DFT results

[transition-state theory with Eckart tunneling on ωB97M-V//ωB97X-D3(BJ)] SiH2Cl2 + SiF2 → SiHCl2SiHF2 (insertion, gas phase) (remark: this method missed its lab check on rates; may be far slower at low pressure): log10 of the high-pressure-limit rate constant (cm³ molecule⁻¹ s⁻¹) at 100 °C = -31.5, log10 of the high-pressure-limit rate constant (cm³ molecule⁻¹ s⁻¹) at 200 °C = -27.9, log10 of the high-pressure-limit rate constant (cm³ molecule⁻¹ s⁻¹) at 300 °C = -25.5, log10 of the high-pressure-limit rate constant (cm³ molecule⁻¹ s⁻¹) at 400 °C = -23.7
[transition-state theory with Eckart tunneling on PBE0-D3(BJ)//ωB97X-D3(BJ)] the gas-phase oxidative addition Ir(acac)(cod) + HCl → IrH(acac)(cod)Cl, acac: acetylacetonate, cod: 1,5-cyclooctadiene (remark: the same calculation in ωB97M-V missed its lab check on rates; may be far slower at low pressure): log10 of the high-pressure-limit rate constant (cm³ molecule⁻¹ s⁻¹) at 100 °C = -17.2, log10 of the high-pressure-limit rate constant (cm³ molecule⁻¹ s⁻¹) at 200 °C = -16.4, log10 of the high-pressure-limit rate constant (cm³ molecule⁻¹ s⁻¹) at 300 °C = -15.9, log10 of the high-pressure-limit rate constant (cm³ molecule⁻¹ s⁻¹) at 400 °C = -15.5
[transition-state theory with Eckart tunneling on PW6B95-D3(BJ)//ωB97X-D3(BJ) (ωB97X-V for some structures)] vapor-phase oxidative addition (OA) step Ru(C6H6) + NH3 → RuH(C6H6)(NH2) (remark: the same calculation in ωB97M-V missed its lab check on rates; needs a change of spin, so may be far slower; may be far slower at low pressure): decadic logarithm of the infinite-pressure rate coefficient in cm³ s⁻¹ molecule⁻¹ for the triplet route at 100 °C = -14.8, decadic logarithm of the infinite-pressure rate coefficient in cm³ s⁻¹ molecule⁻¹ for the triplet route at 200 °C = -14.3, decadic logarithm of the infinite-pressure rate coefficient in cm³ s⁻¹ molecule⁻¹ for the triplet route at 300 °C = -13.9, decadic logarithm of the infinite-pressure rate coefficient in cm³ s⁻¹ molecule⁻¹ for the triplet route at 400 °C = -13.6
[transition-state theory with Eckart tunneling on PBE0-D3(BJ)//ωB97X-D3(BJ)] vapor-phase N2H4 addition to MoOF4 producing Mo(NH2NH)(OH)F4 (remark: not checked against measurements; may be far slower at low pressure): log10 of the high-pressure-limit rate constant (cm³ molecule⁻¹ s⁻¹) at 100 °C = -21.8, log10 of the high-pressure-limit rate constant (cm³ molecule⁻¹ s⁻¹) at 200 °C = -20.6, log10 of the high-pressure-limit rate constant (cm³ molecule⁻¹ s⁻¹) at 300 °C = -19.6, log10 of the high-pressure-limit rate constant (cm³ molecule⁻¹ s⁻¹) at 400 °C = -18.9
[transition-state theory with Eckart tunneling on CCSD(T)//ωB97X-D3(BJ)] gas-phase formation of Mo(NH2NH)F5 and HF from MoF6 and N2H4 by protonolysis (remark: the same calculation in ωB97M-V missed its lab check on rates; its basis overbinds saddles with such heavy atoms, so the barrier is probably too low): log10 of the high-pressure-limit rate constant (cm³ molecule⁻¹ s⁻¹) at 100 °C = -17.5, log10 of the high-pressure-limit rate constant (cm³ molecule⁻¹ s⁻¹) at 200 °C = -16.7, log10 of the high-pressure-limit rate constant (cm³ molecule⁻¹ s⁻¹) at 300 °C = -16.2, log10 of the high-pressure-limit rate constant (cm³ molecule⁻¹ s⁻¹) at 400 °C = -15.8
[transition-state theory with Eckart tunneling on PBE0-D3(BJ)//ωB97X-D3(BJ)] gas-phase ligand exchange SiH3N(CH3)2 + Al(CH3)3 → SiH3CH3 + Al(N(CH3)2)(CH3)2 (remark: not checked against measurements; overstated, as the saddle lies below the reactants): log10 of the high-pressure-limit rate constant (cm³ molecule⁻¹ s⁻¹) at 100 °C = -17.1, log10 of the high-pressure-limit rate constant (cm³ molecule⁻¹ s⁻¹) at 200 °C = -16.9, log10 of the high-pressure-limit rate constant (cm³ molecule⁻¹ s⁻¹) at 300 °C = -16.7, log10 of the high-pressure-limit rate constant (cm³ molecule⁻¹ s⁻¹) at 400 °C = -16.6
[transition-state theory with Eckart tunneling on ωB97M-V//ωB97X-D3(BJ)] the gas-phase oxidative addition Ir(C2H4)Cp + CH3OH → IrH(C2H4)(CH3O)Cp (remark: this method missed its lab check on rates; overstated, as the saddle lies below the reactants; may be far slower at low pressure): log10 of the high-pressure-limit rate constant (cm³ molecule⁻¹ s⁻¹) at 100 °C = -14.5, log10 of the high-pressure-limit rate constant (cm³ molecule⁻¹ s⁻¹) at 200 °C = -14.5, log10 of the high-pressure-limit rate constant (cm³ molecule⁻¹ s⁻¹) at 300 °C = -14.5, log10 of the high-pressure-limit rate constant (cm³ molecule⁻¹ s⁻¹) at 400 °C = -14.5
[transition-state theory with Eckart tunneling on PW6B95-D3(BJ)//ωB97X-D3(BJ)] gas-phase conversion of AlH(CH3)2 to Al(SiCl3)(CH3)2 via silylation by SiHCl3 with release of H2 (remark: not checked against measurements): log10 of the high-pressure-limit rate constant (cm³ molecule⁻¹ s⁻¹) at 100 °C = -26.3, log10 of the high-pressure-limit rate constant (cm³ molecule⁻¹ s⁻¹) at 200 °C = -23.9, log10 of the high-pressure-limit rate constant (cm³ molecule⁻¹ s⁻¹) at 300 °C = -22.3, log10 of the high-pressure-limit rate constant (cm³ molecule⁻¹ s⁻¹) at 400 °C = -21.2
[transition-state theory with Eckart tunneling on PBE0-D3(BJ)//ωB97X-D3(BJ)] gas-phase ligand exchange Cu(iPr-amd) + AlCl3 → CuCl + Al(iPr-amd)Cl2, iPr-amd: N,N'-diisopropylacetamidinate (remark: not checked against measurements; in ωB97M-V at 300 °C it's limited by collisions, so only an upper bound; overstated, as the saddle lies below the reactants; the pair may be trapped as a complex): log10 of the high-pressure-limit rate constant (cm³ molecule⁻¹ s⁻¹) at 100 °C = -9.6, log10 of the high-pressure-limit rate constant (cm³ molecule⁻¹ s⁻¹) at 200 °C = -9.6, log10 of the high-pressure-limit rate constant (cm³ molecule⁻¹ s⁻¹) at 300 °C = -9.5, log10 of the high-pressure-limit rate constant (cm³ molecule⁻¹ s⁻¹) at 400 °C = -9.5
[transition-state theory with Eckart tunneling on r2SCAN-D4//ωB97X-D3(BJ)] gas-phase formation of Zn(HCOO)Cl and HCl from ZnCl2 and HCOOH by protonolysis (remark: the same calculation in ωB97M-V missed its lab check on rates): log10 of the high-pressure-limit rate constant (cm³ molecule⁻¹ s⁻¹) at 100 °C = -13.7, log10 of the high-pressure-limit rate constant (cm³ molecule⁻¹ s⁻¹) at 200 °C = -13.5, log10 of the high-pressure-limit rate constant (cm³ molecule⁻¹ s⁻¹) at 300 °C = -13.3, log10 of the high-pressure-limit rate constant (cm³ molecule⁻¹ s⁻¹) at 400 °C = -13.2
[transition-state theory with Eckart tunneling on PBE0-D3(BJ)//ωB97X-D3(BJ)] the gas-phase oxidative addition Ir(MeCp) + H2O → IrH(MeCp)(OH) (remark: the same calculation in ωB97M-V missed its lab check on rates; needs a change of spin, so may be far slower; overstated, as the saddle lies below the reactants; may be far slower at low pressure; strong spin-orbit coupling is left out): log10 of the high-pressure-limit rate constant (cm³ molecule⁻¹ s⁻¹) for the singlet pathway at 100 °C = -9.3, log10 of the high-pressure-limit rate constant (cm³ molecule⁻¹ s⁻¹) for the singlet pathway at 200 °C = -9.2, log10 of the high-pressure-limit rate constant (cm³ molecule⁻¹ s⁻¹) for the singlet pathway at 300 °C = -9.4, log10 of the high-pressure-limit rate constant (cm³ molecule⁻¹ s⁻¹) for the singlet pathway at 400 °C = -9.8
[transition-state theory with Eckart tunneling on ωB97M-V//ωB97X-D3(BJ)] protolysis reaction WF6(g) + (CH3)3CNH2(g) → W((CH3)3CNH)F5(g) + HF(g) (remark: this method missed its lab check on rates): log10 of the high-pressure-limit rate constant (cm³ molecule⁻¹ s⁻¹) at 100 °C = -28.3, log10 of the high-pressure-limit rate constant (cm³ molecule⁻¹ s⁻¹) at 200 °C = -25.5, log10 of the high-pressure-limit rate constant (cm³ molecule⁻¹ s⁻¹) at 300 °C = -23.7, log10 of the high-pressure-limit rate constant (cm³ molecule⁻¹ s⁻¹) at 400 °C = -22.4